First-principles data

Task: estimate the PET-OMAD-S (machine-learned potential) result for B3 MgSe (under biaxial strain of +3% in the (110) plane).
Answer: elastic strain energy 9.697 meV/atom and mean in-plane stress σ∥ (positive = tensile) 2.062 GPa

Task: estimate the HSEsol result for W2VB4 [Immm].
Answer: theoretical bandgap 0.00 eV